Computed values

* gaseous WCl(NH2)⁺, quartet, cation of: amidochlorotungsten: ωB97M-V//ωB97X-D3(BJ) (remark: the doublet is spin-contaminated, so the true gap may differ much) E<sub>elec</sub>(S = 1/2) − E<sub>elec</sub>(S = 3/2) 0.50 eV
* gaseous ZrCp, name: (cyclopentadienyl)zirconium: r2SCAN-D4//ωB97X-D3(BJ) (remark: the doublet is spin-contaminated, so the true gap may differ much; a ground state's spin is unsure) E<sub>elec</sub>(S = 1/2) − E<sub>elec</sub>(S = 3/2) 0.22 eV
* gaseous CoCl(CO)2⁺, quartet, cation of: dicarbonylchlorocobalt: B2GP-PLYP-D3(BJ)//ωB97X-D3(BJ) E<sub>elec</sub>(S = 1/2) − E<sub>elec</sub>(S = 3/2) 0.50 eV
* gaseous TaHCl, name: chlorohydridotantalum: B2GP-PLYP-D3(BJ)//ωB97X-D3(BJ) (remark: the doublet is spin-contaminated, so the true gap may differ much; a ground state's spin is unsure) E<sub>elec</sub>(S = 1/2) − E<sub>elec</sub>(S = 3/2) 0.16 eV
* gaseous RuOF2⁺, quartet, cation of: difluorooxoruthenium: ωB97M-V//ωB97X-D3(BJ) (remark: a ground state's spin is unsure) E<sub>elec</sub>(S = 1/2) − E<sub>elec</sub>(S = 3/2) -0.04 eV
* gaseous Mo(NtBu)(NMe2), name: (tert-butylimido)(dimethylamido)molybdenum: B2GP-PLYP-D3(BJ)//ωB97X-D3(BJ) (remark: the doublet is spin-contaminated, so the true gap may differ much) E<sub>elec</sub>(S = 1/2) − E<sub>elec</sub>(S = 3/2) 0.51 eV
* gaseous RuH2⁺, quartet, rearranged, cation of: ruthenium dihydride: PBE0-D3(BJ)//ωB97X-D3(BJ) (remark: the doublet is spin-contaminated, so the true gap may differ much) E<sub>elec</sub>(S = 1/2) − E<sub>elec</sub>(S = 3/2) 0.60 eV
* gaseous MoCp2(OMe)2⁻, quartet, rearranged, anion of: bis(cyclopentadienyl)dimethoxomolybdenum: B2GP-PLYP-D3(BJ)//ωB97X-D3(BJ) (remark: a ground state's spin is unsure) E<sub>elec</sub>(S = 1/2) − E<sub>elec</sub>(S = 3/2) -0.04 eV
* gaseous RhF⁺, quartet, cation of: rhodium monofluoride: PBE0-D3(BJ)//ωB97X-D3(BJ) (remark: the doublet is spin-contaminated, so the true gap may differ much) E<sub>elec</sub>(S = 1/2) − E<sub>elec</sub>(S = 3/2) 0.42 eV
* gaseous TaCl2, name: tantalum dichloride: PBE0-D3(BJ)//ωB97X-D3(BJ) (remark: the doublet is spin-contaminated, so the true gap may differ much; a ground state's spin is unsure) E<sub>elec</sub>(S = 1/2) − E<sub>elec</sub>(S = 3/2) 0.24 eV
* gaseous Co(NH2)⁺, quartet, cation of: amidocobalt: PBE0-D3(BJ)//ωB97X-D3(BJ) (remark: the doublet is spin-contaminated, so the true gap may differ much) E<sub>elec</sub>(S = 1/2) − E<sub>elec</sub>(S = 3/2) 0.56 eV
* gaseous CoBr⁻, quartet, anion of: cobalt monobromide: B2GP-PLYP-D3(BJ)//ωB97X-D3(BJ) (remark: the doublet is spin-contaminated, so the true gap may differ much; a ground state's spin is unsure) E<sub>elec</sub>(S = 1/2) − E<sub>elec</sub>(S = 3/2) -0.02 eV
* gaseous TiBr2⁻, quartet, anion of: titanium dibromide: r2SCAN-D4//ωB97X-D3(BJ) (remark: a ground state's spin is unsure) E<sub>elec</sub>(S = 1/2) − E<sub>elec</sub>(S = 3/2) 0.27 eV
* gaseous WFCl3⁻, quartet, anion of: trichlorofluorotungsten: PBE0-D3(BJ)//ωB97X-D3(BJ) (remark: the doublet is spin-contaminated, so the true gap may differ much) E<sub>elec</sub>(S = 1/2) − E<sub>elec</sub>(S = 3/2) 0.40 eV
* gaseous RuF2(CO)2⁺, quartet, cation of: dicarbonyldifluororuthenium: r2SCAN-D4//ωB97X-D3(BJ) E<sub>elec</sub>(S = 1/2) − E<sub>elec</sub>(S = 3/2) 0.28 eV
* gaseous CoOF⁺, quartet, cation of: fluorooxocobalt: ωB97M-V//ωB97X-D3(BJ) (remark: the doublet is spin-contaminated, so the true gap may differ much; a ground state's spin is unsure; spin-contaminated) E<sub>elec</sub>(S = 1/2) − E<sub>elec</sub>(S = 3/2) 0.05 eV
* gaseous MoOF, name: fluorooxomolybdenum: r2SCAN-D4//ωB97X-D3(BJ) (remark: the doublet is spin-contaminated, so the true gap may differ much) E<sub>elec</sub>(S = 1/2) − E<sub>elec</sub>(S = 3/2) 0.50 eV
* gaseous MoBr4⁻, quartet, anion of: molybdenum tetrabromide: PBE0-D3(BJ)//ωB97X-D3(BJ) (remark: the doublet is spin-contaminated, so the true gap may differ much) E<sub>elec</sub>(S = 1/2) − E<sub>elec</sub>(S = 3/2) 0.47 eV
* gaseous Co(acac)⁻, quartet, anion of: (acetylacetonato)cobalt: PBE0-D3(BJ)//ωB97X-D3(BJ) (remark: the doublet is spin-contaminated, so the true gap may differ much) E<sub>elec</sub>(S = 1/2) − E<sub>elec</sub>(S = 3/2) 0.29 eV
* gaseous IrF2, name: iridium difluoride: ωB97M-V//ωB97X-D3(BJ) (remark: the doublet is spin-contaminated, so the true gap may differ much) E<sub>elec</sub>(S = 1/2) − E<sub>elec</sub>(S = 3/2) 0.39 eV
* gaseous TaF⁺, quartet, cation of: tantalum monofluoride: ωB97M-V//ωB97X-D3(BJ) (remark: the doublet is spin-contaminated, so the true gap may differ much) E<sub>elec</sub>(S = 1/2) − E<sub>elec</sub>(S = 3/2) 0.29 eV
* gaseous RhFCl2⁺, quartet, cation of: dichlorofluororhodium: B2GP-PLYP-D3(BJ)//ωB97X-D3(BJ) (remark: a ground state's spin is unsure) E<sub>elec</sub>(S = 1/2) − E<sub>elec</sub>(S = 3/2) 0.33 eV
* gaseous PtF2⁺, quartet, cation of: platinum difluoride: PBE0-D3(BJ)//ωB97X-D3(BJ) (remark: the doublet is spin-contaminated, so the true gap may differ much) E<sub>elec</sub>(S = 1/2) − E<sub>elec</sub>(S = 3/2) 0.30 eV
* gaseous Fe(allyl)2⁻, quartet, anion of: bis(allyl)iron: PBE0-D3(BJ)//ωB97X-D3(BJ) (remark: a ground state's spin is unsure) E<sub>elec</sub>(S = 1/2) − E<sub>elec</sub>(S = 3/2) 0.26 eV
* gaseous MoCpMe2, name: (cyclopentadienyl)dimethylmolybdenum: B2GP-PLYP-D3(BJ)//ωB97X-D3(BJ) (remark: a ground state's spin is unsure) E<sub>elec</sub>(S = 1/2) − E<sub>elec</sub>(S = 3/2) 0.16 eV
* gaseous ZrCl, name: zirconium monochloride: B2GP-PLYP-D3(BJ)//ωB97X-D3(BJ) (remark: a ground state's spin is unsure) E<sub>elec</sub>(S = 1/2) − E<sub>elec</sub>(S = 3/2) 0.06 eV
* gaseous TaCl2I⁻, quartet, anion of: dichloroiodotantalum: ωB97M-V//ωB97X-D3(BJ) E<sub>elec</sub>(S = 1/2) − E<sub>elec</sub>(S = 3/2) 0.22 eV
* gaseous Mo(NMe2)2⁺, quartet, cation of: bis(dimethylamido)molybdenum: PBE0-D3(BJ)//ωB97X-D3(BJ) (remark: the doublet is spin-contaminated, so the true gap may differ much) E<sub>elec</sub>(S = 1/2) − E<sub>elec</sub>(S = 3/2) 0.58 eV
* gaseous NbFCl, name: chlorofluoroniobium: r2SCAN-D4//ωB97X-D3(BJ) (remark: the doublet is spin-contaminated, so the true gap may differ much) E<sub>elec</sub>(S = 1/2) − E<sub>elec</sub>(S = 3/2) 0.51 eV
* gaseous RhClBr, name: bromochlororhodium: PBE0-D3(BJ)//ωB97X-D3(BJ) E<sub>elec</sub>(S = 1/2) − E<sub>elec</sub>(S = 3/2) 0.50 eV
* gaseous CoMe(CO)⁺, quartet, cation of: carbonyl(methyl)cobalt: ωB97M-V//ωB97X-D3(BJ) (remark: the doublet is spin-contaminated, so the true gap may differ much) E<sub>elec</sub>(S = 1/2) − E<sub>elec</sub>(S = 3/2) 0.26 eV
* gaseous Ta(NMe2)⁺, quartet, cation of: (dimethylamido)tantalum: ωB97M-V//ωB97X-D3(BJ) (remark: the doublet is spin-contaminated, so the true gap may differ much; a ground state's spin is unsure) E<sub>elec</sub>(S = 1/2) − E<sub>elec</sub>(S = 3/2) 0.03 eV